Computed values

An O atom (bonded to 3 In; 3.49 Å from the defect) at an O vacancy (charge 0; the missing O was bonded to 2 In and 2 Ga; nearest metals Ga at 1.7 Å, In at 1.8 Å, In at 2.4 Å, Ga at 2.5 Å and In at 3.3 Å) in reduced-density amorphous InGaZnO4 (ρ = 5.53 g cm⁻³) was studied in r2SCAN meta-GGA (remark: not checked against measurements; a learned potential made the glass; with the core hole its sign may differ), where its O 1s XPS binding energy shift (initial-state approximation) referenced to the mean of all O sites in the defect-free film equals -0.33 eV and its initial-state O 1s core-level binding energy shift relative to the same atom in the defect-free structure equals -0.22 eV.

An O atom (neighbours Ga at 1.84 Å (which has 4 O), Ga at 1.92 Å (4 O), Zn at 1.97 Å (4 O), Zn at 2.42 Å (5 O)) in a-GaZnO (Ga:Zn = 1:2) (defect-free, quenched sample 1) was studied in r2SCAN meta-GGA (remark: not checked against measurements; a learned potential made the glass), where its O 1s XPS binding energy shift (initial-state approximation) referenced to the mean of all O sites in the defect-free film equals 0.31 eV.

An O atom (bonded to 3 In; 3.58 Å from the defect) at an O vacancy holding one H (charge -1; as H on metal; the missing O was bonded to 1 In, 1 Ga and 1 Zn; nearest metals In at 2.2 Å, In at 2.6 Å, Ga at 3.3 Å, Zn at 3.6 Å and Ga at 3.8 Å) in a-InGaZnO (In:Ga:Zn = 2:1:1) was studied in r2SCAN meta-GGA (remark: not checked against measurements; a learned potential made the glass; it may ionize in a larger cell; metals trap two of the electrons, and in HSE06 such forms are almost never as stable as charge +1; includes a lasting rearrangement of the glass; without the cell's charged background, about 0.2 eV higher per unit of positive charge; with the core hole its sign may differ), where its O 1s XPS binding energy shift (initial-state approximation) referenced to the mean of all O sites in the defect-free film equals -0.15 eV and its initial-state O 1s core-level binding energy shift relative to the same atom in the defect-free structure equals 0.02 eV.

Within r2SCAN meta-GGA, an O atom (bonded to 2 In and 1 Ga; 3.35 Å from the defect) at an O vacancy (charge +2; the missing O was bonded to 3 In; nearest metals In at 2.6 Å, In at 2.6 Å, In at 2.7 Å, In at 3.1 Å and In at 3.5 Å) in a-InGaZnO (In:Ga:Zn = 3:1:1) (remark: not checked against measurements; a learned potential made the glass; without the cell's charged background, about 0.2 eV higher per unit of positive charge; with the core hole its sign may differ) is found to have an O 1s XPS binding energy shift (initial-state approximation) referenced to the mean of all O sites in the defect-free film of 0.34 eV and an initial-state O 1s core-level binding energy shift relative to the same atom in the defect-free structure of 0.10 eV.

Within r2SCAN meta-GGA, an O atom (bonded to 3 In and 1 Zn; 2.83 Å from the defect) at an O vacancy (charge +2; the missing O was bonded to 2 In and 2 Zn; nearest metals Zn at 2.3 Å, In at 2.5 Å, In at 2.7 Å, Zn at 3.1 Å and Zn at 3.2 Å) in a-InZnO (In:Zn = 1:1) (remark: not checked against measurements; a learned potential made the glass; without the cell's charged background, about 0.2 eV higher per unit of positive charge; with the core hole its sign may differ) is found to have an O 1s XPS binding energy shift (initial-state approximation) referenced to the mean of all O sites in the defect-free film of 0.45 eV and an initial-state O 1s core-level binding energy shift relative to the same atom in the defect-free structure of 0.31 eV.